Calculated properties

Within B3LYP-D4/C-PCM, the aqueous-phase TS2 for Si-N bond dissociation of the silicon nitride cluster SiF3-N(SiH3)2 by F⁻ (1 further explicit water, etchant at 1 mol/L, associative path; at this point: Si-O forms) is found to have a Si–N(leaving group) distance of 1.755 Å, a magnitude of the unstable-mode frequency of 61 cm⁻¹, an incipient Si–O bond length of 2.683 Å and an angle between the forming bond and the leaving-group bond of 180 °. The P–C complex (P_{Si}–C_{O}) in low quartz (O2Si) (net spin moment: 1 μB for charge 0, 0 μB for charge -1) was studied in DFT (r2SCAN) (remark: such energies were too low in their lab check), where its vertical optical emission energy, conduction band to defect, charge 0 before capture equals 1.19 eV, its vertical optical transition energy for electron ionization at q = -1 equals 3.62 eV, its vertical emission energy for radiative hole capture at charge state -1 equals 2.98 eV and its E_opt (vertical), hole photoionization to the valence band from charge 0 equals 5.41 eV. Within RPBE on rescaled r2SCAN geometries, a B interstitial (B_{i}) in cubic CV (space group Fm-3m) (lowest-energy site, B coordinated by 4 C and 4 V, B from B2H6 with H2 as by-product) (remark: not checked against measurements; run without spin, though r2SCAN would give the crystal moments) is found to have a solution energy without ZPE correction of 1.70 eV and a heat of solution with the ZPE correction calculated in r2SCAN of 1.41 eV. A Ga atom (bonded to 5 O at 1.88 to 2.11 Å) in amorphous In-Ga-Zn oxide (In:Ga:Zn = 1:4:1) (defect-free, quenched sample 7) was studied in LAK on r2SCAN geometries (remark: such values missed their lab check; a learned potential made the glass), where its ⁷¹Ga quadrupole coupling C_Q (eQV_zz/h) equals -7.7 MHz. Within r2SCAN+rVV10, hafnium-doped wurtzite AlN (6.25% of the cation sites) with 2.08% compensating cation vacancies (Al44Hf3N48 SQS (one configuration), (0001) film strained biaxially by -2%, homogeneous +P to -P or reverse switching through the layered hexagonal structure) (remark: not checked against measurements) is found to have a polarization switching barrier of 499.7 meV per formula unit, an E_reversed − E_initial (dopants fixed in place) of 3.3 meV per formula unit and a half of the polarisation reversal 2P_s along the c-axis of 138.1 μC cm⁻². the gas-phase reaction Cu(dmap)2 + H → Cu(CH3N(CH3)CH2CH(CH2)O)(dmap) + H2 (dmap: 1-dimethylamino-2-propoxide) was studied in PW6B95-D3(BJ) on a saddle from the learned potential OrbMol-v2 (remark: not checked against measurements; DFT didn't confirm this saddle), where its singlet TS electronic energy with respect to the isolated reactants equals 152.3 kJ mol⁻¹. The band of the O-H stretch of hydrogen-bonded OH bonded to two Al (the 2nd highest in wavenumber of 4 such; one mode per cell) at the reacting site after the step O-H* + (O)2HfCl2* → (O)3HfCl* + HCl (earlier: HfCl4 binds at O-H and loses Cl as HCl, then the grafted group loses Cl as HCl to another O-H) on α-Al2O3(0001) (hydroxylated, bridging OH: 15.3 nm⁻²) (cell area 1.4 nm²) was studied in r2SCAN+rVV10 (remark: not checked against measurements; the product may have lower forms), where its IR intensity per cell with the field normal to the surface equals 0.6 km/mol. Within DFT (r2SCAN), an O atom (bonded to 3 In and 1 Ga; 3.65 Å from the defect) at interstitial H (charge +1; as a hydroxyl; nearest metals Zn at 2.2 Å, In at 2.4 Å, In at 2.6 Å, Ga at 2.6 Å and In at 2.9 Å) in In-Ga-Zn oxide (amorphous, 3:1:1 metal atomic ratio) (remark: not checked against measurements; a learned potential made the glass; without the cell's charged background, about 0.2 eV higher per unit of positive charge; with the core hole its sign may differ) is found to have an initial-state ΔBE(O 1s) vs. the O mean in the defect-free film of 0.31 eV and an initial-state O 1s core-level binding energy shift relative to the same atom in the defect-free structure of 0.04 eV.